Simulation summary

According to DFT-LDA, LiI (space group Fm-3m) (at 3 GPa) has a calculated band gap of 4.29 eV. In the lab, LiI (NaCl structure, Fm-3m) at ambient pressure shows a band gap of 6.1 eV. According to GGA-PBEsol, ScTa (space group P4/mmm) (remark: without LO-TO splitting) has a highest zone-center phonon frequency of 141 cm⁻¹. According to SevenNet-l3i5 (machine-learned potential), RhAuCu$_2$Zn$_4$ (space group Pmmm) has a bulk modulus of 130 GPa. According to MACE-MPA-0 (machine-learned potential), NbMoS$_3$Se (space group P3m1) (remark: doubtful: it includes the strain energy of another functional's geometry) has a formation energy of -0.86 eV per atom. According to WC, Sc$_5$InN$_6$ (space group P$\bar{3}$m1) (remark: doubtful: the gap is so narrow that the bands may be inverted) has a mean electron effective mass of 0.34 electron masses. At the MACE-MPA-0 (machine-learned potential) level, SnSi$_5$ (space group I$\bar{4}$m2) shows a volume of 22.7 Å³ per atom. According to GGA-PBE, SnSi$_3$CGe$_3$ (space group Amm2) (uniaxial [010] strain of -1%) has a density of states within about 0.2 eV of the Fermi level of 0.252 states/eV per atom, an energy relative to the unstrained cell of 0.448 meV/atom and a uniaxial stress, positive in tension of -0.858 GPa. At the r²SCAN level, La2ScBiO6 (space group Fm-3m) shows a density of 6.786 g/cm³, a mean distance to the nearest neighbour of 2.241 Å, a lattice constant a of 8.502 Å and a mean distance from the Bi site to its 6 nearest neighbours of 2.226 Å. According to r2SCAN+rVV10, Ba$_2$Sb (space group I4/mmm) has a density of states within about 0.2 eV of the Fermi level of 0.484 states/eV per atom. According to HSEsol, PZT 50/50 (space group P4/mmm) has a calculated smallest direct gap of 2.866 eV. At the optB88-vdW level, GeSi$_3$C$_6$ (space group Cm) shows a density of states within about 0.2 eV of the Fermi level of 0.090 states/eV per atom. According to revPBE, PbCdSSe (space group Pmm2) has a calculated band gap of 0.00 eV.